Computed values

Crystal  Symmetry  Method  Formation energy per atom [eV/atom]
La2BN3  Pmmn  r²SCAN  -1.54
PdHgSn  F-43m, cubic  r²SCAN  -0.22
LiBC  P-6m2  r²SCAN  -0.43
SnWO5  P21/c, monoclinic  r2SCAN+rVV10  -2.11
FeScGeSe5  P-1, triclinic  r2SCAN+rVV10  -0.79
NbMnBe2  R-3m, rhombohedral  r²SCAN  -0.10
Tl7InO12  R-3, rhombohedral  r²SCAN  -0.89
SrNiC  C2/m, monoclinic  r²SCAN  -0.12